DFT results

Pu2SOH2 (space group P-4m2) by hybrid DFT (HSE06) → magnetic moment per atom 1.67 μB per atom
orthorhombic Zn₂LaGeC (space group Cmcm), (001) plane strained biaxially by +1.6%, remaining dimensions unchanged by DFT (r2SCAN) → average nearest-neighbour interatomic distance 2.261 angstrom, shortest C nearest-neighbour distance 1.976 angstrom, longest center-to-vertex distance in the C coordination polyhedron 1.976 angstrom